DFT results

At the MS-B86bl level, Mg$_\text{Ag}$ in a sheet of Ag$_2$TcBr$_6$ (1/8 substitution) shows a density of states within about 0.4 eV of the Fermi level of 0.821 states/eV per atom.
According to HSE12, S$_\text{C}$ (site 1 of 3) in CrZrTaC$_3$ [Imm2, #44] (1/15 substitution) has a density of states within about 0.4 eV of the Fermi level of 0.104 states/eV per atom, a spin polarisation near the Fermi level of -47.58 %, a net spin moment of the cell of 13.07 μB and a largest spin moment on one atom of 2.544 μB.
According to DFT (r2SCAN), gallium monoxide(110) surface [Imm2, #44] (thickness t = 5.8 Å) has a calculated band gap of 0.00 eV.
At the MACE-MPA-0 (machine-learned potential) level, a neutral Ca vacancy (12-fold site) in Ba4Ca3Mg [P4/mmm] (32-atom cell, from the pure elements) (remark: doubtful: it relaxed to a cell whose proportions differ from the given one's by over 8%) shows a formation energy of 0.68 eV.
At the DFT (r2SCAN) level, Mg$_8$Pd$_2$Sn$_3$(100) surface [Cmmm, #65] (thickness t = 13.0 Å) shows a mean distance to the nearest neighbour of 2.778 Å, a distance between the film's outermost nuclei of 12.53 Å and a shortest distance between two atoms of 2.703 Å.
At the DFT (PBEsol) level, Ru$_2$NiCu(110) surface [P4/mmm, #123] (thickness t = 3.6 Å) shows a surface energy of 2.61 J/m2.
According to hybrid DFT (HSE06), Fe$_3$Pt$_2$Ni [C2/m, #12] has a density of states within about 0.2 eV of the Fermi level of 0.424 states/eV per atom, a spin polarisation near the Fermi level of -39.54 % and a largest spin moment on one atom of 3.379 μB.
According to N12, HfZrTi$_6$Pd$_8$In$_4$Sb$_4$ [C2, #5] (remark: doubtful: it includes the strain energy of another functional's geometry) has a formation energy of -0.49 eV/atom.
At the MS-B86bl level, Al substituting for Si (site 1 of 6) in PdNi2Si3 [P4mm] (1 in 24) shows a density of states within about 0.4 eV of the Fermi level of 0.264 states/eV per atom.
According to DFT (r2SCAN), a neutral Au interstitial in La2Au6Al [P-3m1] (27-atom cell) has a density of states within about 0.4 eV of the Fermi level of 0.458 states/eV per atom.
At the hybrid DFT (HSE06) level, NaInSi2O6 [C2/c] shows a calculated band gap of 5.58 eV.
At the DFT (PBEsol) level, the (010) surface of Nb5Ge [Cmmm] (13.5 Å film) shows a calculated band gap of 0.00 eV.